Relaxed structures from a DFT study of SiHCl2 adsorbed on Si-terminated Mo3Si(110) precovered with 8.9 Si per nm²

They can include metastable forms and reference structures, such as a clean host or a free molecule. Learned potentials proposed many of the starting structures, and made any amorphous part.

A slab (Cl2HMo48Si37), relaxed in rev-vdW-DF2 with the first 32 atoms held:
88
Lattice="11.9807 0 0 -3.9936 11.2955 0 0 0 25" pbc="T T F"
Si 5.99 0 6
Si 9.984 1.412 6
Si 1.997 2.824 6
Si 5.99 4.236 6
Si -1.997 5.648 6
Si 1.997 7.06 6
Si 5.99 8.472 6
Si -1.997 9.884 6
Mo 0.499 0.706 6.865
Mo 3.494 0.706 6.865
Mo -0.499 3.53 6.865
Mo 8.486 3.53 6.865
Mo 4.493 6.354 6.865
Mo 7.488 6.354 6.865
Mo 0.499 9.178 6.865
Mo 3.494 9.178 6.865
Mo 7.987 0.706 7.729
Mo 5.99 2.118 7.729
Mo 3.994 3.53 7.729
Mo 1.997 4.942 7.729
Mo 0 6.354 7.729
Mo -1.997 7.766 7.729
Mo 7.987 9.178 7.729
Mo 5.99 10.589 7.729
Mo 1.498 2.118 8.594
Mo 10.483 2.118 8.594
Mo 6.489 4.942 8.594
Mo 9.485 4.942 8.594
Mo 2.496 7.766 8.594
Mo 5.491 7.766 8.594
Mo -1.498 10.589 8.594
Mo 1.498 10.589 8.594
Si 4 1.408 9.434
Si 7.995 2.824 9.45
Si 3.989 5.66 9.442
Si 7.981 7.056 9.44
Si -0.001 8.479 9.438
Si 3.994 9.872 9.432
Si -3.987 11.292 9.439
Si -0.011 4.237 9.452
Mo 9.462 0.658 10.313
Mo 6.531 0.751 10.312
Mo 5.47 3.481 10.289
Mo 2.514 3.59 10.287
Mo 1.448 6.315 10.322
Mo -1.475 6.402 10.326
Mo -2.536 9.13 10.314
Mo 6.54 9.209 10.323
Mo 2.019 0.744 11.118
Mo 0 2.112 11.139
Mo 7.982 4.943 11.14
Mo 5.975 6.33 11.137
Mo 0.005 10.607 11.143
Mo 9.978 3.518 11.163
Mo 3.992 7.752 11.153
Mo 1.997 9.179 11.168
Mo 4.478 2.047 12.063
Mo 7.62 2.176 12.131
Mo 0.347 4.875 12.139
Mo 3.509 5.013 12.071
Mo -0.421 7.925 12.113
Mo 4.416 10.45 12.07
Mo 7.542 10.728 12.119
Mo 8.425 7.637 12.159
Si 2.088 2.945 12.732
Si 5.9 4.11 12.739
Si -2.087 9.855 12.719
Si 6.072 0.132 12.773
Si 9.951 1.341 12.786
Si -2.001 5.658 12.777
Si 1.91 6.922 12.784
Si 6.075 8.567 12.782
Si 3.323 0.46 13.649
Si 0.884 0.941 13.638
Si -0.478 3.045 13.684
Si 8.409 3.987 13.699
Si 7.082 6.133 13.663
Si 4.647 6.621 13.652
Si 3.254 8.807 13.653
Si 0.758 9.563 13.664
Si -2.002 7.769 14.136
Si 8.022 0.666 14.299
Si -0.067 6.241 14.291
Si 6.064 10.565 14.276
Si -2.066 8.372 16.389
Cl -2.971 10.204 16.723
H -0.718 8.41 17.017
Cl 8.787 6.916 17.327

A slab (Cl2HMo48Si37), relaxed in rev-vdW-DF2 with the first 32 atoms held:
88
Lattice="11.9807 0 0 -3.9936 11.2955 0 0 0 25" pbc="T T F"
Si 5.99 0 6
Si 9.984 1.412 6
Si 1.997 2.824 6
Si 5.99 4.236 6
Si -1.997 5.648 6
Si 1.997 7.06 6
Si 5.99 8.472 6
Si -1.997 9.884 6
Mo 0.499 0.706 6.865
Mo 3.494 0.706 6.865
Mo -0.499 3.53 6.865
Mo 8.486 3.53 6.865
Mo 4.493 6.354 6.865
Mo 7.488 6.354 6.865
Mo 0.499 9.178 6.865
Mo 3.494 9.178 6.865
Mo 7.987 0.706 7.729
Mo 5.99 2.118 7.729
Mo 3.994 3.53 7.729
Mo 1.997 4.942 7.729
Mo 0 6.354 7.729
Mo -1.997 7.766 7.729
Mo 7.987 9.178 7.729
Mo 5.99 10.589 7.729
Mo 1.498 2.118 8.594
Mo 10.483 2.118 8.594
Mo 6.489 4.942 8.594
Mo 9.485 4.942 8.594
Mo 2.496 7.766 8.594
Mo 5.491 7.766 8.594
Mo -1.498 10.589 8.594
Mo 1.498 10.589 8.594
Si 7.981 2.827 9.448
Si 7.983 7.064 9.429
Si 0.013 8.477 9.438
Si 3.98 9.878 9.439
Si -3.988 11.289 9.426
Si 3.991 1.408 9.454
Si 0.007 4.234 9.451
Si 3.994 5.656 9.456
Mo 9.441 0.663 10.3
Mo 6.486 0.77 10.333
Mo 5.432 3.484 10.305
Mo 2.552 3.59 10.306
Mo 1.504 6.289 10.342
Mo -1.45 6.395 10.302
Mo -2.527 9.136 10.303
Mo 6.521 9.217 10.303
Mo 2.01 0.716 11.12
Mo -0.024 2.085 11.116
Mo 8.005 4.972 11.118
Mo 5.975 6.342 11.126
Mo 9.982 3.529 11.16
Mo 3.999 7.756 11.171
Mo 1.997 9.178 11.171
Mo -0.007 10.597 11.168
Mo 7.632 2.203 12.112
Mo 0.35 4.849 12.12
Mo 8.442 7.651 12.088
Mo -0.409 7.875 12.073
Mo 4.408 10.482 12.07
Mo 7.541 10.703 12.087
Mo 4.404 2.059 12.269
Mo 3.563 5.017 12.324
Si 1.97 2.918 12.65
Si 6.002 4.125 12.665
Si 6.078 0.147 12.81
Si 9.958 1.335 12.775
Si -1.972 5.721 12.775
Si 1.899 6.922 12.819
Si 6.114 8.612 12.762
Si -2.103 9.757 12.758
Si 0.849 0.889 13.633
Si 7.158 6.145 13.632
Si 3.247 8.848 13.645
Si 3.269 0.313 13.684
Si -0.454 3.038 13.695
Si 8.447 4.002 13.691
Si 4.772 6.8 13.672
Si 0.716 9.533 13.652
H 3.5 4.829 14.138
Si 8.012 0.769 14.303
Si -0.037 6.291 14.309
Si -2.036 7.763 14.294
Si 6.027 10.607 14.302
Si 4.051 3.24 14.433
Cl 5.58 3.691 15.826
Cl 2.5 3.013 15.867

A slab (Cl2HMo48Si37), relaxed in rev-vdW-DF2 with the first 32 atoms held:
88
Lattice="11.9807 0 0 -3.9936 11.2955 0 0 0 25" pbc="T T F"
Si 5.99 0 6
Si 9.984 1.412 6
Si 1.997 2.824 6
Si 5.99 4.236 6
Si -1.997 5.648 6
Si 1.997 7.06 6
Si 5.99 8.472 6
Si -1.997 9.884 6
Mo 0.499 0.706 6.865
Mo 3.494 0.706 6.865
Mo -0.499 3.53 6.865
Mo 8.486 3.53 6.865
Mo 4.493 6.354 6.865
Mo 7.488 6.354 6.865
Mo 0.499 9.178 6.865
Mo 3.494 9.178 6.865
Mo 7.987 0.706 7.729
Mo 5.99 2.118 7.729
Mo 3.994 3.53 7.729
Mo 1.997 4.942 7.729
Mo 0 6.354 7.729
Mo -1.997 7.766 7.729
Mo 7.987 9.178 7.729
Mo 5.99 10.589 7.729
Mo 1.498 2.118 8.594
Mo 10.483 2.118 8.594
Mo 6.489 4.942 8.594
Mo 9.485 4.942 8.594
Mo 2.496 7.766 8.594
Mo 5.491 7.766 8.594
Mo -1.498 10.589 8.594
Mo 1.498 10.589 8.594
Si 0.006 0.005 9.439
Si 3.999 1.4 9.442
Si -0.008 4.236 9.449
Si 3.988 5.651 9.434
Si 7.981 7.062 9.442
Si -0.001 8.483 9.432
Si 3.994 9.877 9.439
Si 7.998 2.823 9.455
Mo 6.539 0.745 10.323
Mo 9.461 0.658 10.323
Mo 5.474 3.469 10.29
Mo 2.518 3.579 10.289
Mo 1.455 6.309 10.312
Mo -1.475 6.403 10.315
Mo -2.547 9.146 10.324
Mo 6.529 9.225 10.311
Mo 2.013 0.731 11.135
Mo 0.008 2.12 11.137
Mo 7.987 4.947 11.142
Mo 5.967 6.316 11.123
Mo 3.986 7.746 11.138
Mo 9.99 3.543 11.163
Mo 1.995 9.174 11.165
Mo 0.002 10.603 11.154
Mo 4.48 2.044 12.072
Mo 7.645 2.179 12.148
Mo 0.366 4.885 12.131
Mo 3.509 5.01 12.063
Mo 8.427 7.631 12.121
Mo -0.426 7.909 12.075
Mo 4.418 10.427 12.111
Mo 7.546 10.721 12.149
Si 2.087 2.948 12.739
Si 5.9 4.11 12.736
Si 6.077 8.505 12.717
Si 6.081 0.132 12.786
Si 9.995 1.405 12.769
Si -1.965 5.723 12.787
Si 1.914 6.927 12.77
Si -2.086 9.793 12.781
Si 7.099 6.114 13.639
Si 4.652 6.607 13.649
Si 3.337 0.437 13.653
Si 0.901 0.924 13.658
Si -0.419 3.073 13.699
Si 8.469 4.016 13.684
Si 3.231 8.795 13.656
Si 0.747 9.545 13.656
Si 5.995 10.594 14.145
Si 8.079 0.806 14.303
Si -0.036 6.391 14.299
Si -2.072 7.794 14.281
H 6.969 8.226 16.142
Si 6.305 9.557 16.217
Cl 4.492 9.311 17.174
Cl 7.527 10.798 17.33

A slab (Cl2HMo48Si37), relaxed in rev-vdW-DF2 with the first 32 atoms held:
88
Lattice="11.9807 0 0 -3.9936 11.2955 0 0 0 25" pbc="T T F"
Si 5.99 0 6
Si 9.984 1.412 6
Si 1.997 2.824 6
Si 5.99 4.236 6
Si -1.997 5.648 6
Si 1.997 7.06 6
Si 5.99 8.472 6
Si -1.997 9.884 6
Mo 0.499 0.706 6.865
Mo 3.494 0.706 6.865
Mo -0.499 3.53 6.865
Mo 8.486 3.53 6.865
Mo 4.493 6.354 6.865
Mo 7.488 6.354 6.865
Mo 0.499 9.178 6.865
Mo 3.494 9.178 6.865
Mo 7.987 0.706 7.729
Mo 5.99 2.118 7.729
Mo 3.994 3.53 7.729
Mo 1.997 4.942 7.729
Mo 0 6.354 7.729
Mo -1.997 7.766 7.729
Mo 7.987 9.178 7.729
Mo 5.99 10.589 7.729
Mo 1.498 2.118 8.594
Mo 10.483 2.118 8.594
Mo 6.489 4.942 8.594
Mo 9.485 4.942 8.594
Mo 2.496 7.766 8.594
Mo 5.491 7.766 8.594
Mo -1.498 10.589 8.594
Mo 1.498 10.589 8.594
Si 0.008 0 9.443
Si 3.996 1.405 9.439
Si 7.997 2.822 9.45
Si 3.987 5.654 9.438
Si 7.984 7.06 9.436
Si 0.004 8.477 9.437
Si 3.995 9.879 9.431
Si -0.014 4.233 9.453
Mo 6.532 0.749 10.316
Mo 9.465 0.665 10.318
Mo 5.468 3.473 10.286
Mo 2.507 3.589 10.296
Mo 1.451 6.307 10.316
Mo -1.47 6.399 10.323
Mo -2.527 9.133 10.321
Mo 6.535 9.217 10.314
Mo 2.018 0.734 11.13
Mo 0.003 2.116 11.149
Mo 7.979 4.94 11.137
Mo 5.969 6.324 11.124
Mo 3.998 7.756 11.138
Mo 9.979 3.524 11.169
Mo 2 9.184 11.164
Mo 0 10.603 11.151
Mo 4.477 2.045 12.068
Mo 7.63 2.173 12.133
Mo 3.527 5.004 12.07
Mo 8.415 7.628 12.116
Mo -0.419 7.923 12.105
Mo 4.421 10.453 12.073
Mo 7.554 10.712 12.115
Mo 0.343 4.885 12.162
Si 2.095 2.95 12.746
Si 5.906 4.102 12.733
Si 1.953 6.933 12.736
Si 6.077 0.132 12.778
Si 9.973 1.341 12.798
Si 9.943 5.687 12.78
Si 6.075 8.561 12.765
Si -2.095 9.794 12.778
Si 3.317 0.451 13.649
Si 0.882 0.938 13.634
Si 7.079 6.122 13.638
Si 4.646 6.633 13.647
Si 3.265 8.81 13.648
Si -0.436 3.053 13.709
Si 8.403 3.989 13.701
Si 0.753 9.566 13.66
Si -0.105 6.419 14.144
Si 8.045 0.678 14.297
Si -2.179 7.753 14.287
Si 6.077 10.558 14.29
Si 0.575 6.322 16.372
Cl 2.484 5.54 16.509
H 0.548 7.63 17.081
Cl -0.723 5.028 17.324
